Simulation summary

## InAlPAs (#160), (11-20) slab, 10.2 Å thick layer
DFT (LDA) results
remark: doubtful: it includes the strain energy of another functional's geometry
surface energy: 0.8 J/m2

## stishovite (SiO2), (110) slab, 12.0 Å thick layer
MACE-MPA-0 (machine-learned potential) results
surface energy: 1.0 J/m2
lab value: SiO2 (phase not stated): mean surface energy 0.2577 J/m² (powder, filler surface in air, sum of dispersion and polar components, gravimetric wetting measurement)

## BaSrCuO3 (#44), (010) slab, 4.0 Å thick layer
SevenNet-0 (machine-learned potential) results
surface energy: 0.6 J/m2

## trigonal Te, (0001) slab, 15.9 Å thick layer
DFT-PBE results
remark: doubtful: it includes the strain energy of another functional's geometry
surface energy: 0.4 J/m2

## epsilon-Ti2N, (001) slab, 9.1 Å thick layer
PET-MAD-S 1.6 (machine-learned potential) results
surface energy: 2.9 J/m2

## vacancy-ordered double perovskite Cs2TeCl6, (111) slab, 12.5 Å thick layer
DFT-PBEsol results
remark: doubtful: it includes the strain energy of another functional's geometry
surface energy: 0.1 J/m2

## NaCu4Sb2 (#166), (11-20) slab, 10.7 Å thick layer
DFT-PBE results
surface energy: 0.6 J/m2

## B2 FeRh, (110) slab, 12.6 Å thick layer
DFT-PBEsol results
surface energy: 2.2 J/m2